Computed values

r²SCAN+U+rVV10 predicts that NaCo3O6 [C2/m] has a formation energy of -1.2 eV/atom.
r2SCAN gives BaSi₂O₅ [C2/c] a formation energy of -3.2 eV/atom. In experiments on BaSi2O5 (Pnma), the formation enthalpy is -3.301 eV/atom (298 K).
r2SCAN predicts that Sr₂Ag₃Se₄ [P-3m1] has a formation energy of -1.0 eV/atom.
r²SCAN+rVV10 gives chalcopyrite ZnSnP₂ a formation energy of -0.3 eV/atom. In experiments on it, the formation enthalpy is -86.6 kJ/mol.
r2SCAN predicts that ErSi [Cmcm] has a formation energy of -0.9 eV/atom.
r2SCAN gives AgNi₂SnTe₂ [P6₃/mmc] a formation energy of -0.2 eV/atom.
r²SCAN+rVV10 predicts that Ba2ScSbO3 [P4/nmm] has a formation energy of -2.8 eV/atom.
r²SCAN+rVV10 predicts that Mo₃AsTe₃ [P6₃/m] has a formation energy of -0.2 eV/atom.
r²SCAN+rVV10 predicts that Sb₂TeS₂ [R3m] has a formation energy of -0.2 eV/atom.
r2SCAN gives Ta₅FeRu₆ [Immm] a formation energy of -0.4 eV/atom.
r2SCAN predicts that Ti₁₁Mo₁₀Al₅₉ [P2/m] has a formation energy of -0.4 eV/atom.
PBEsol gives VPt₄ [I4/m] a formation energy of -0.4 eV/atom.
r²SCAN+rVV10 gives Cs₂ZnTe₂ [Pccm] a formation energy of -1.1 eV/atom.
r2SCAN gives LiY₂SbO₆ [P2₁/c] a formation energy of -2.9 eV/atom.
r²SCAN+rVV10 predicts that AgF [P6₃/mmc] has a formation energy of -1.2 eV/atom. Measurements on AgF (NaCl type, Fm-3m) find a formation enthalpy of -48.5 kcal/mol, or -1.05 eV/atom (298 K).
r2SCAN gives K₂VMo₇S₁₆ [P1] a formation energy of -1.0 eV/atom.